Calculations on Ti substituting for Zr in Zr (Fm-3m) (1 in 27) with r2SCAN yield a density of states within about 0.4 eV of the Fermi level of 1.407 states/eV per atom.